Computed values

the first transition state in the aqueous oxidation of the Ge-Si bond of GeH2(OH)-SiH3 (a cluster model of SiGe) by H2O2 with F⁻ (3 further explicit waters, etchant at 1 mol/L, its parts already together, multistep oxidation; at this point: Si-O forms and 2 H transfers) was studied in ωB97M-V/SMD//B3LYP-D4, where its Wiberg bond index (WBI) for the Ge-Si bond to the departing group equals 0.97, its charge of the central Ge in Knizia's intrinsic atomic orbital scheme equals 0.63 e and its IAO charge on the leaving Si equals 0.48 e.
Within ωB97M-V/SMD//B3LYP-D4, the first transition state for NH3-assisted hydrolysis of the Ge–Si bond in Ge(SiH3)3-SiH3 (SiGe cluster model) in aqueous solution (3 further explicit waters, etchant at 1 mol/L, direct path with no adduct; at this point: Ge-O forms and Ge-Si breaks) is found to have a Wiberg bond index (WBI) for the Ge-Si bond to the departing group of 0.53, a charge of the central Ge in Knizia's intrinsic atomic orbital scheme of 0.21 e, an IAO charge on the leaving Si of 0.00 e and a WBI(Ge–O, forming) of 0.53.
Within ωB97M-V/SMD//B3LYP-D4, the transition state in the aqueous cleavage of the Ge-Si bond of Ge(SiH3)3-SiH3 (a cluster model of SiGe) by water (helped by H3PO4) (3 further explicit waters, etchant at 1 mol/L, direct path with no adduct; at this point: Ge-O forms, Ge-Si breaks and H transfer) is found to have a Wiberg bond index (WBI) for the Ge-Si bond to the departing group of 0.47, a charge of the central Ge in Knizia's intrinsic atomic orbital scheme of -0.10 e, an IAO charge on the leaving Si of 0.57 e and a WBI(Ge–O, forming) of 0.04.